Simulation summary

| Formula | Symmetry | Method | Result |
|---|---|---|---|
| NbVPt4 | Pmmm | DFT-r2SCAN | principal EFG component Vzz at the Nb site 3.59 ×10²¹ V/m²; niobium electric field gradient (EFG) asymmetry parameter 0.95; Nb quadrupolar coupling magnitude 27.8 MHz; highest pure quadrupole resonance frequency of niobium 4.27 MHz; principal EFG component Vzz at the V site 2.67 ×10²¹ V/m²; vanadium electric field gradient (EFG) asymmetry parameter 0.67 |
| LaPt3Sn | I4mm | DFT-r2SCAN | principal EFG component Vzz at the La site 7.44 ×10²¹ V/m²; lanthanum electric field gradient (EFG) asymmetry parameter 0.00; La quadrupolar coupling magnitude 37.0 MHz; highest pure quadrupole resonance frequency of lanthanum 7.94 MHz; principal EFG component Vzz at the Sn site -13.1 ×10²¹ V/m²; tin electric field gradient (EFG) asymmetry parameter 0.00 |
| hcp Hf | - | DFT-r2SCAN | principal EFG component Vzz at the Hf site 8.98 ×10²¹ V/m²; hafnium electric field gradient (EFG) asymmetry parameter 0.00; Hf quadrupolar coupling magnitude 732 MHz; highest pure quadrupole resonance frequency of hafnium 157 MHz |
| IBr3Cl2 | C2/c | r2SCAN+rVV10 | principal EFG component Vzz at the I site -115 ×10²¹ V/m²; iodine electric field gradient (EFG) asymmetry parameter 0.22; I quadrupolar coupling magnitude 1906 MHz; highest pure quadrupole resonance frequency of iodine 566 MHz; principal EFG component Vzz at the Cl site -19.8 ×10²¹ V/m²; chlorine electric field gradient (EFG) asymmetry parameter 0.92 |
| CaAcPH2 | Cmcm | DFT-r2SCAN | principal EFG component Vzz at the P site 2.30 ×10²¹ V/m²; phosphorus electric field gradient (EFG) asymmetry parameter 0.68; principal EFG component Vzz at the H site 0.074 ×10²¹ V/m²; hydrogen electric field gradient (EFG) asymmetry parameter 0.91; H quadrupolar coupling magnitude 0.0051 MHz; highest pure quadrupole resonance frequency of hydrogen 0.005 MHz |
| LaAg2In | P63/mmc | DFT-r2SCAN | principal EFG component Vzz at the La site 0.87 ×10²¹ V/m²; lanthanum electric field gradient (EFG) asymmetry parameter 0.00; La quadrupolar coupling magnitude 4.35 MHz; highest pure quadrupole resonance frequency of lanthanum 0.932 MHz; principal EFG component Vzz at the Ag site 2.17 ×10²¹ V/m²; silver electric field gradient (EFG) asymmetry parameter 0.00 |
| La3Al5S12 | Ia-3d | DFT-r2SCAN | principal EFG component Vzz at the La site -5.29 ×10²¹ V/m²; lanthanum electric field gradient (EFG) asymmetry parameter 0.04; La quadrupolar coupling magnitude 26.4 MHz; highest pure quadrupole resonance frequency of lanthanum 5.65 MHz; principal EFG component Vzz at the S site 6.27 ×10²¹ V/m²; sulfur electric field gradient (EFG) asymmetry parameter 0.63 |
| YSc2Ag4Si4 | Immm | DFT-r2SCAN | principal EFG component Vzz at the Y site -3.54 ×10²¹ V/m²; yttrium electric field gradient (EFG) asymmetry parameter 0.81; principal EFG component Vzz at the Sc site 1.74 ×10²¹ V/m²; scandium electric field gradient (EFG) asymmetry parameter 0.06; Sc quadrupolar coupling magnitude 9.26 MHz; highest pure quadrupole resonance frequency of scandium 1.98 MHz |
| Ti4Ge(PO4)6 | R3 | r2SCAN+U | principal EFG component Vzz at the Ge site -15.6 ×10²¹ V/m²; germanium electric field gradient (EFG) asymmetry parameter 0.00; Ge quadrupolar coupling magnitude 73.9 MHz; highest pure quadrupole resonance frequency of germanium 12.3 MHz |
| PbHgTeO6 | P-31c | DFT-r2SCAN | principal EFG component Vzz at the Pb site 22.3 ×10²¹ V/m²; lead electric field gradient (EFG) asymmetry parameter 0.00; principal EFG component Vzz at the Te site 3.94 ×10²¹ V/m²; tellurium electric field gradient (EFG) asymmetry parameter 0.00; principal EFG component Vzz at the O site -12.1 ×10²¹ V/m²; oxygen electric field gradient (EFG) asymmetry parameter 0.65 |
| MnCo3Ge2 | P-3m1 | DFT-r2SCAN | principal EFG component Vzz at the Mn site -0.01 ×10²¹ V/m² |
| BaMgPd2Zn2 | P-3m1 | DFT-r2SCAN | principal EFG component Vzz at the Zn site 4.19 ×10²¹ V/m²; zinc electric field gradient (EFG) asymmetry parameter 0.00; Zn quadrupolar coupling magnitude 12.4 MHz; highest pure quadrupole resonance frequency of zinc 3.71 MHz |
| LaPt4Ga2Al | R-3m | DFT-r2SCAN | principal EFG component Vzz at the La site -4.30 ×10²¹ V/m²; lanthanum electric field gradient (EFG) asymmetry parameter 0.00; La quadrupolar coupling magnitude 21.4 MHz; highest pure quadrupole resonance frequency of lanthanum 4.59 MHz; principal EFG component Vzz at the Ga site 7.62 ×10²¹ V/m²; gallium electric field gradient (EFG) asymmetry parameter 0.00 |
| Ba2SeCl2 | P-3m1 | r2SCAN+rVV10 | principal EFG component Vzz at the Cl site 0.198 ×10²¹ V/m²; chlorine electric field gradient (EFG) asymmetry parameter 0.00; Cl quadrupolar coupling magnitude 0.392 MHz; highest pure quadrupole resonance frequency of chlorine 0.196 MHz |
| Sc2Ni3PtSi4 | P-4m2 | DFT-r2SCAN | principal EFG component Vzz at the Sc site 1.78 ×10²¹ V/m²; scandium electric field gradient (EFG) asymmetry parameter 0.01; Sc quadrupolar coupling magnitude 9.48 MHz; highest pure quadrupole resonance frequency of scandium 2.03 MHz |
| Ni3AuC | Pm-3m | DFT-r2SCAN | principal EFG component Vzz at the Ni site 4.95 ×10²¹ V/m²; nickel electric field gradient (EFG) asymmetry parameter 0.00; Ni quadrupolar coupling magnitude 19.4 MHz; highest pure quadrupole resonance frequency of nickel 9.70 MHz; principal EFG component Vzz at the Au site 0.00 ×10²¹ V/m²; principal EFG component Vzz at the C site 0.00 ×10²¹ V/m² |
| RbTlAg2Cl6 | R3 | r2SCAN+rVV10 | principal EFG component Vzz at the Rb site 3.30 ×10²¹ V/m²; rubidium electric field gradient (EFG) asymmetry parameter 0.00; Rb quadrupolar coupling magnitude 10.6 MHz; highest pure quadrupole resonance frequency of rubidium 5.32 MHz; principal EFG component Vzz at the Tl site -1.68 ×10²¹ V/m²; thallium electric field gradient (EFG) asymmetry parameter 0.00 |
| Ce5Y3N8 | R-3m | DFT-r2SCAN | principal EFG component Vzz at the Y site 0.52 ×10²¹ V/m²; yttrium electric field gradient (EFG) asymmetry parameter 0.40 |
| Mg5Zn2In4 | Pbam | DFT-r2SCAN | principal EFG component Vzz at the Zn site -1.95 ×10²¹ V/m²; zinc electric field gradient (EFG) asymmetry parameter 0.93; Zn quadrupolar coupling magnitude 5.76 MHz; highest pure quadrupole resonance frequency of zinc 1.54 MHz |
| CsAgZnCl5 | C2/c | r2SCAN+rVV10 | principal EFG component Vzz at the Zn site -3.59 ×10²¹ V/m²; zinc electric field gradient (EFG) asymmetry parameter 0.72; Zn quadrupolar coupling magnitude 10.6 MHz; highest pure quadrupole resonance frequency of zinc 2.93 MHz |
| Tb3ONSe2 | C2/m | DFT-r2SCAN | principal EFG component Vzz at the O site -1.66 ×10²¹ V/m²; oxygen electric field gradient (EFG) asymmetry parameter 0.78; O quadrupolar coupling magnitude 1.03 MHz; highest pure quadrupole resonance frequency of oxygen 0.282 MHz; principal EFG component Vzz at the N site -1.74 ×10²¹ V/m²; nitrogen electric field gradient (EFG) asymmetry parameter 0.17 |
| ScNi4Cu2 | I4/mmm | DFT-r2SCAN | principal EFG component Vzz at the Sc site -0.54 ×10²¹ V/m²; scandium electric field gradient (EFG) asymmetry parameter 0.00; Sc quadrupolar coupling magnitude 2.85 MHz; highest pure quadrupole resonance frequency of scandium 0.611 MHz; principal EFG component Vzz at the Ni site 3.91 ×10²¹ V/m²; nickel electric field gradient (EFG) asymmetry parameter 0.27 |
| Nb2ZnIn | I4/mmm | DFT-r2SCAN | principal EFG component Vzz at the Nb site 5.43 ×10²¹ V/m²; niobium electric field gradient (EFG) asymmetry parameter 0.00; Nb quadrupolar coupling magnitude 42.0 MHz; highest pure quadrupole resonance frequency of niobium 7.00 MHz; principal EFG component Vzz at the Zn site -6.27 ×10²¹ V/m²; zinc electric field gradient (EFG) asymmetry parameter 0.00 |
| Ba3ScAl2O8 | C2/m | DFT-r2SCAN | principal EFG component Vzz at the Sc site 2.57 ×10²¹ V/m²; scandium electric field gradient (EFG) asymmetry parameter 0.75; Sc quadrupolar coupling magnitude 13.7 MHz; highest pure quadrupole resonance frequency of scandium 2.76 MHz; principal EFG component Vzz at the Al site -0.58 ×10²¹ V/m²; aluminum electric field gradient (EFG) asymmetry parameter 0.19 |
| BaHfWN4 | P21/m | DFT-r2SCAN | principal EFG component Vzz at the Ba site -22.9 ×10²¹ V/m²; barium electric field gradient (EFG) asymmetry parameter 0.02; Ba quadrupolar coupling magnitude 131 MHz; highest pure quadrupole resonance frequency of barium 65.3 MHz; principal EFG component Vzz at the Hf site -21.8 ×10²¹ V/m²; hafnium electric field gradient (EFG) asymmetry parameter 0.09 |
| SrUZrS6 | P-31c | r2SCAN+rVV10 | principal EFG component Vzz at the Sr site 0.21 ×10²¹ V/m²; strontium electric field gradient (EFG) asymmetry parameter 0.00; Sr quadrupolar coupling magnitude 1.55 MHz; highest pure quadrupole resonance frequency of strontium 0.258 MHz; principal EFG component Vzz at the U site -5.58 ×10²¹ V/m²; uranium electric field gradient (EFG) asymmetry parameter 0.00 |
| La2PdZn3 | Fmmm | DFT-r2SCAN | principal EFG component Vzz at the Pd site 12.7 ×10²¹ V/m²; palladium electric field gradient (EFG) asymmetry parameter 0.02; Pd quadrupolar coupling magnitude 202 MHz; highest pure quadrupole resonance frequency of palladium 60.7 MHz |
| Fe2NiCuN | P4/mmm | DFT-r2SCAN | principal EFG component Vzz at the Cu site 1.18 ×10²¹ V/m²; copper electric field gradient (EFG) asymmetry parameter 0.42; Cu quadrupolar coupling magnitude 6.30 MHz; highest pure quadrupole resonance frequency of copper 3.24 MHz; principal EFG component Vzz at the N site 1.07 ×10²¹ V/m²; nitrogen electric field gradient (EFG) asymmetry parameter 0.66 |
| EuAgP | P63/mmc | DFT-r2SCAN | principal EFG component Vzz at the Eu site -0.40 ×10²¹ V/m²; europium electric field gradient (EFG) asymmetry parameter 0.00; Eu quadrupolar coupling magnitude 8.67 MHz; highest pure quadrupole resonance frequency of europium 2.60 MHz; principal EFG component Vzz at the Ag site 19.9 ×10²¹ V/m²; silver electric field gradient (EFG) asymmetry parameter 0.00 |
| Dy2Pd2In | P4/mbm | DFT-r2SCAN | principal EFG component Vzz at the Pd site 12.1 ×10²¹ V/m²; palladium electric field gradient (EFG) asymmetry parameter 0.30; Pd quadrupolar coupling magnitude 193 MHz; highest pure quadrupole resonance frequency of palladium 57.0 MHz; principal EFG component Vzz at the In site 8.71 ×10²¹ V/m²; indium electric field gradient (EFG) asymmetry parameter 0.00 |
| YNb2Mn9 | C2/m | DFT-r2SCAN | principal EFG component Vzz at the Y site 1.11 ×10²¹ V/m²; yttrium electric field gradient (EFG) asymmetry parameter 0.76; principal EFG component Vzz at the Nb site -2.09 ×10²¹ V/m²; niobium electric field gradient (EFG) asymmetry parameter 0.91; Nb quadrupolar coupling magnitude 16.2 MHz; highest pure quadrupole resonance frequency of niobium 2.50 MHz |
| Mg4InSn | P4/mmm | DFT-r2SCAN | principal EFG component Vzz at the Mg site -0.07 ×10²¹ V/m²; magnesium electric field gradient (EFG) asymmetry parameter 0.09; Mg quadrupolar coupling magnitude 0.351 MHz; highest pure quadrupole resonance frequency of magnesium 0.105 MHz; principal EFG component Vzz at the In site -6.82 ×10²¹ V/m²; indium electric field gradient (EFG) asymmetry parameter 0.00 |